Compound, Space group, System, experimental value, Functional, Remark, Ionization potential [eV]
scandium orthotantalate (ScTaO4), "Cmmm, #65", "(100) face, slab thickness = 13.3 Å", -, PBE, -, 6.73
AlBN2, "Cm, #8", "(010) face, slab thickness = 6.8 Å", -, optB88-vdW, -, 4.89
cesium sodium fluoride (CsNaF2), "R-3m, #166", "(11-20) face, slab thickness = 5.7 Å", -, PBEsol, -, 4.75
magnesium cadmium zinc telluride (MgCdZnTe3), "P3m1, #156", "(11-20) face, slab thickness = 4.5 Å", -, HSE06@PBE, -, 6.07
α-disodium disulfide, -, "(10-10) face, slab thickness = 11.0 Å", -, PBE0@PBE, -, 4.75
Ga2SSe, -, ultrathin sheet, -, HSE06@PBE, doubtful, 6.58
InSSbTe2, "R3m, #160", "ultrathin sheet, 2 layers thick", -, PBEsol+D3(BJ), doubtful, 5.55
2H-SSeW, -, "ultrathin sheet, 2 layers thick", -, HSE06, doubtful, 4.77
silicon(IV) oxide (SiO2), "I-4, #82", "(110) face, slab thickness = 12.5 Å", SiO2 (amorphous): ionisation energy = 9.4 eV, PBE+D3(BJ), -, 8.13
zirconium chloronitride (ZrNCl), -, "neutral zirconium vacancy (VZr) in a sheet, 24-atom simulation cell", -, PBEsol, doubtful, 6.58
trirutile lithium hexafluorotitanate, -, "(001) face, slab thickness = 4.5 Å", -, r2SCAN, -, 8.89
Mo2SeSTe2, -, sheet, -, PBE, doubtful, 5.69
AsLaO3, "P2_1/m, #11", "(001) face, slab thickness = 6.1 Å", -, BLYP, -, 4.69
hexagonal germanium(IV) oxide, -, "(0001) face, slab thickness = 5.7 Å", -, PBE+D3, -, 8.06
PbSSnTe, "R3m, #160", "(11-20) face, slab thickness = 6.6 Å", -, HSE06@PBE, -, 4.70
InGaS2, R3m, "sheet, 2 layers", -, r²SCAN+rVV10, doubtful, 5.99
In2SeTe, -, "phosphorus-for-tellurium substitution (PTe) in a sheet, 25% P-doped", -, HSEsol, doubtful, 5.91
4H-zinc monoselenide, "P6_3mc, #186", "(10-10) face, slab thickness = 3.5 Å", ZnSe (F-43m): ionisation energy = 6.76 eV, HSE06@PBE, -, 6.49
magnesium zinc oxide (MgZnO2), "R-3m, #166", "(11-20) face, slab thickness = 9.0 Å", -, PBEsol, -, 4.86
Ge4SSeTe2, "Cm, #8", "(010) face, slab thickness = 4.0 Å", -, HSE06@PBE, -, 4.81
chalcopyrite CGSe, "I-42d, #122", "(110) face, slab thickness = 17.7 Å", -, PBEsol, -, 5.03
dilithium telluride (Li2Te), -, "slab model of the (111) surface, approximately 11 Å thick, with In on the outermost Li sites", -, PW91+U, -, 4.47
strontium indium phosphide (SrIn2P2), "P6_3/mmc, #194", "(11-20) face, slab thickness = 8.2 Å", -, PBEsol, -, 3.67
W2S3Se, Pmn21, "sheet, 2 layers", -, PBE+D3(BJ), doubtful, 4.75